crystal & space group & functional & inverse range of the dielectric screening [Å⁻¹] \\
\hline
VAgRb$_{2}$S$_{4}$ & #70 & a fit to the RPA's screening (on r2SCAN's bands) & 1.22 \\